DFT results

formula; symmetry; functional; result
Zr2TcRu; Fm-3m; r²SCAN; "intraband plasma frequency 6.28 eV; √⟨v_F²⟩ 8.14 ×10⁵ m/s; ρλ 10.5 ×10⁻¹⁶ Ω m²"
Fe2Rh9Ir; P4/mmm; r²SCAN; "intraband plasma frequency 4.45 eV; √⟨v_F²⟩ 3.23 ×10⁵ m/s; ρλ 8.90 ×10⁻¹⁶ Ω m²; minimum plasma energy ħω_p 2.98 eV; maximum Drude plasma frequency 5.02 eV; resistivity × MFP along the best axis 7.17 ×10⁻¹⁶ Ω m²"
Cu2ZnMnS4; I-42m; r²SCAN; "intraband plasma frequency 2.45 eV; √⟨v_F²⟩ 3.62 ×10⁵ m/s; ρλ 33.7 ×10⁻¹⁶ Ω m²; minimum plasma energy ħω_p 2.37 eV; maximum Drude plasma frequency 2.59 eV; resistivity × MFP along the best axis 32.1 ×10⁻¹⁶ Ω m²"
Sc2Nb2C3; C2/m; r²SCAN; "intraband plasma frequency 3.61 eV; √⟨v_F²⟩ 4.57 ×10⁵ m/s; ρλ 18.2 ×10⁻¹⁶ Ω m²; minimum plasma energy ħω_p 2.68 eV; maximum Drude plasma frequency 4.15 eV; resistivity × MFP along the best axis 13.8 ×10⁻¹⁶ Ω m²"
Y4SbAs2Se; P2/m; r2SCAN+rVV10; "intraband plasma frequency 3.75 eV; √⟨v_F²⟩ 7.78 ×10⁵ m/s; ρλ 27.4 ×10⁻¹⁶ Ω m²; minimum plasma energy ħω_p 3.67 eV; maximum Drude plasma frequency 3.79 eV; resistivity × MFP along the best axis 27.0 ×10⁻¹⁶ Ω m²"
Ti2Pd8As; Immm; r²SCAN; "intraband plasma frequency 2.82 eV; √⟨v_F²⟩ 3.73 ×10⁵ m/s; ρλ 25.5 ×10⁻¹⁶ Ω m²; minimum plasma energy ħω_p 1.74 eV; maximum Drude plasma frequency 3.53 eV; resistivity × MFP along the best axis 15.9 ×10⁻¹⁶ Ω m²"
Ca2MgGaN; P4/mmm; r²SCAN; "intraband plasma frequency 3.12 eV; √⟨v_F²⟩ 3.76 ×10⁵ m/s; ρλ 20.0 ×10⁻¹⁶ Ω m²; minimum plasma energy ħω_p 1.81 eV; maximum Drude plasma frequency 3.60 eV; resistivity × MFP along the best axis 15.5 ×10⁻¹⁶ Ω m²"
PbTi4S8; R-3m; r²SCAN; "intraband plasma frequency 2.12 eV; √⟨v_F²⟩ 2.86 ×10⁵ m/s; ρλ 32.7 ×10⁻¹⁶ Ω m²; minimum plasma energy ħω_p 0.54 eV; maximum Drude plasma frequency 2.57 eV; resistivity × MFP along the best axis 22.3 ×10⁻¹⁶ Ω m²"
Hf12In3Bi; P4/mmm; r²SCAN; "intraband plasma frequency 2.83 eV; √⟨v_F²⟩ 3.27 ×10⁵ m/s; ρλ 21.0 ×10⁻¹⁶ Ω m²; minimum plasma energy ħω_p 2.46 eV; maximum Drude plasma frequency 3.00 eV; resistivity × MFP along the best axis 18.9 ×10⁻¹⁶ Ω m²"
Sc2MgHf2; P-3m1; r²SCAN; "intraband plasma frequency 2.51 eV; √⟨v_F²⟩ 3.05 ×10⁵ m/s; ρλ 24.5 ×10⁻¹⁶ Ω m²; minimum plasma energy ħω_p 0.68 eV; maximum Drude plasma frequency 3.04 eV; resistivity × MFP along the best axis 16.9 ×10⁻¹⁶ Ω m²"
NbPN3; Amm2; r²SCAN; "intraband plasma frequency 2.11 eV; √⟨v_F²⟩ 4.06 ×10⁵ m/s; ρλ 45.6 ×10⁻¹⁶ Ω m²; minimum plasma energy ħω_p 0.64 eV; maximum Drude plasma frequency 3.52 eV; resistivity × MFP along the best axis 16.5 ×10⁻¹⁶ Ω m²"
SrAg2Zn; Pnma; r²SCAN; "intraband plasma frequency 4.19 eV; √⟨v_F²⟩ 5.75 ×10⁵ m/s; ρλ 17.2 ×10⁻¹⁶ Ω m²; minimum plasma energy ħω_p 3.53 eV; maximum Drude plasma frequency 5.19 eV; resistivity × MFP along the best axis 11.5 ×10⁻¹⁶ Ω m²"
Mg3Zr2Ga3; Pmmm; r²SCAN; "intraband plasma frequency 4.27 eV; √⟨v_F²⟩ 6.35 ×10⁵ m/s; ρλ 18.7 ×10⁻¹⁶ Ω m²; minimum plasma energy ħω_p 3.60 eV; maximum Drude plasma frequency 4.82 eV; resistivity × MFP along the best axis 15.9 ×10⁻¹⁶ Ω m²"
Ba8RhPtAu2; P2/m; r²SCAN; "intraband plasma frequency 1.84 eV; √⟨v_F²⟩ 3.58 ×10⁵ m/s; ρλ 55.0 ×10⁻¹⁶ Ω m²; minimum plasma energy ħω_p 1.69 eV; maximum Drude plasma frequency 1.93 eV; resistivity × MFP along the best axis 52.3 ×10⁻¹⁶ Ω m²"
Mg3Pt2; P-3m1; r²SCAN; "intraband plasma frequency 5.79 eV; √⟨v_F²⟩ 8.00 ×10⁵ m/s; ρλ 12.4 ×10⁻¹⁶ Ω m²; minimum plasma energy ħω_p 5.38 eV; maximum Drude plasma frequency 5.99 eV; resistivity × MFP along the best axis 12.0 ×10⁻¹⁶ Ω m²"
BaMgAs2; I4/mmm; r2SCAN+rVV10; "intraband plasma frequency 3.57 eV; √⟨v_F²⟩ 7.15 ×10⁵ m/s; ρλ 45.1 ×10⁻¹⁶ Ω m²; maximum Drude plasma frequency 4.37 eV; resistivity × MFP along the best axis 30.3 ×10⁻¹⁶ Ω m²"